DFT results

formula, space group, system, theory, remark, surface energy [J/m2]
YMg2In3, Pmmm, (110) surface, r2SCAN, -, 0.63
Mg4CdSe5, No. 36, (310) face, r2SCAN, -, 0.48
Fe5B6, No. 65, (131) face, r2SCAN, -, 1.81
Sc3SiS2, No. 71, (105) face, r2SCAN, -, 0.87
1T-MoS2, No. 164, (10-11) face, r2SCAN+rVV10, perhaps lowered by a distortion, 0.35
Li2SrCu2P2, No. 166, (0001) face, r2SCAN, -, 0.46
Cd2ZnO3, Imm2, (010) surface, r2SCAN, -, 1.00
Ba2PdGa7, No. 99, (112) face, r2SCAN, -, 0.78
ReNi, No. 123, (001) face, r2SCAN, -, 3.16
Mg2Ge3O8, C2/m, (31-1) surface, r2SCAN, -, 1.06
CaNb2N3, No. 193, (10-10) face, r2SCAN, -, 1.81
luzonite Ga3AlAs4, -, (100) face, r2SCAN, -, 0.96
Ni12Pt3Al, P4/mmm, (112) surface, r2SCAN, -, 2.17
MgHg2CdTe4, No. 121, (102) face, r2SCAN+rVV10, -, 0.34
Hg4SeS3, No. 154, (01-11) face, r2SCAN+rVV10, -, 0.40
Ca3SnH2, No. 63, "(110) face, alternative slab cut", r2SCAN, -, 0.90